{"formula": "Fe1 O6 Sr2 Ta1", "sg": "P2₁/c, #14", "xc": "Meep, on r2SCAN with the gap of HSE06", "extinction ratio of the wire-grid polariser at a wavelength of 248 nm [dB]": 12.3, "WGP transmittance at 248 nm [%]": 65}
{"formula": "Ag2ZnGa", "sg": "Fm-3m", "xc": "Meep, on r2SCAN", "extinction ratio of the wire-grid polariser at a wavelength of 248 nm [dB]": 11.0, "WGP transmittance at 248 nm [%]": 38}